## CaAgIn in Pnma
DFT-r2SCAN results
Ag 4d orbital occupancy per atom: 9.8
mean energy of the filled silver 4d states measured from the Fermi level: -5.20 eV
In 5s orbital occupancy per atom: 1.5
mean energy of the filled indium 5s states measured from the Fermi level: -5.55 eV
In 5p orbital occupancy per atom: 2.9
mean energy of the filled indium 5p states measured from the Fermi level: -2.07 eV

## NaYSiS4 in P2_1/m, no. 11
DFT-r2SCAN results
conduction-band density-of-states effective mass: 1.7 m_e
300 K effective density of conduction-band states NC: 5.5e+19 cm^-3
CB1–CB2 separation: 0.46 eV
mh: 0.99 m_e
hole DOS effective mass: 1.5 m_e
effective DOS Nv (T = 300 K): 4.8e+19 cm^-3

## HfGeSi in Cmcm, no. 63
DFT-r2SCAN results
mean imaginary part of the interband dielectric function from 800 to 2500 nm: 26

## Ca6Si2ON in Fm-3m, no. 225
DFT-r2SCAN results
shortest Ca–N distance: 2.35 angstrom
shortest Ca–O distance: 2.38 angstrom
shortest Ca–Si distance: 3.35 angstrom